{"compound": "V2Sr3O8", "space_group": "R-3m", "method": "OFR2", "formation energy [eV/atom]": -2.98}
{"compound": "Sn2Si4GeC", "space_group": "Cmm2", "method": "HSE06", "remark": "doubtful: it includes the strain energy of another functional's geometry", "formation energy [eV/atom]": 0.37}
{"compound": "c-Zr3N4", "method": "LDA", "remark": "doubtful: it includes the strain energy of another functional's geometry", "formation energy [eV/atom]": -1.94}
{"compound": "GaAl2B2P5", "space_group": "Cm", "method": "GGA-PBEsol", "formation energy [eV/atom]": -0.31}
{"compound": "Zr3Au2In", "space_group": "P4/mmm", "method": "r²SCAN+rVV10+SOC", "formation energy [eV/atom]": -0.54}
{"compound": "BaAg2SiSTe3", "space_group": "Cm", "method": "BEEF-vdW", "formation energy [eV/atom]": -0.63}
{"compound": "Mn3Ti2Y", "space_group": "P4/mmm", "method": "MACE-MPA-0 (machine-learned potential)", "formation energy [eV/atom]": -0.02}
{"compound": "LaPdGeN", "space_group": "P4/nmm", "method": "r²SCAN+D3(BJ)-ATM", "formation energy [eV/atom]": -1.06}
{"compound": "ordered CaHg0.5Zn0.5Se2", "space_group": "R3m", "method": "LDA", "formation energy [eV/atom]": -1.06}
{"compound": "Al4RhLaSi2", "space_group": "P4/mmm", "method": "PET-OMAD-S (machine-learned potential)", "formation energy [eV/atom]": -0.61}
{"compound": "CoTa2", "space_group": "I4/mcm", "method": "RPA@r²SCAN", "formation energy [eV/atom]": -0.19}
{"compound": "NbLu2LiO6", "space_group": "R3", "method": "SevenNet-0+D3(BJ) (machine-learned potential)", "formation energy [eV/atom]": -3.16}
{"compound": "PbAg2MgS4", "space_group": "P-42m", "method": "mBEEF", "formation energy [eV/atom]": -0.51}
{"compound": "Mg2BaP2O8", "space_group": "R-3", "method": "LDA", "remark": "doubtful: it includes the strain energy of another functional's geometry", "formation energy [eV/atom]": -3.11}
{"compound": "Sn2AgTe3", "space_group": "Immm", "method": "HSE06", "formation energy [eV/atom]": -0.21}
{"compound": "VRhGe", "space_group": "F-43m", "method": "GGA-PBEsol", "formation energy [eV/atom]": -0.43}